First-principles data

| Formula | Symmetry | Functional | Calculated band gap [eV] | experiment |
|---|---|---|---|---|
| niobium pentoxide | Pmmn, orthorhombic | DD-RSH-CAM with spin-orbit coupling | 4.74 | Nb2O5 (phase not stated): band gap = 3.4 eV (n-type) |